Simulation summary

1. Si7C (#6), cell parameters taken from Ge7C: r2SCAN meta-GGA (remark: without LO-TO splitting) highest zone-center phonon frequency 609 cm⁻¹
2. Mg3HgTe4 (#215), +1.5% uniaxial deformation along [001]: DFT (PBEsol) (remark: without LO-TO splitting) highest zone-center phonon frequency 265 cm⁻¹
3. CaY3Pt4Cd2 (#5): r2SCAN meta-GGA (remark: without LO-TO splitting) highest zone-center phonon frequency 222 cm⁻¹
4. MgZn2-type Na2K: PET-OMAD-S (machine-learned potential) (remark: without LO-TO splitting) highest zone-center phonon frequency 138 cm⁻¹
5. Sb4Se3 (Pnma), at 1 GPa: r2SCAN+D3(BJ) (remark: without LO-TO splitting) highest zone-center phonon frequency 221 cm⁻¹
6. Cd5STe4 (#160): r2SCAN meta-GGA (remark: without LO-TO splitting) highest zone-center phonon frequency 267 cm⁻¹
7. Al3B2As5 (#160), +2.4% (10-10) biaxial strain: HSE06 hybrid DFT (remark: without LO-TO splitting) highest zone-center phonon frequency 650 cm⁻¹
8. Ti2VGeSi5 (#5): DFT (PBEsol) (remark: without LO-TO splitting) highest zone-center phonon frequency 393 cm⁻¹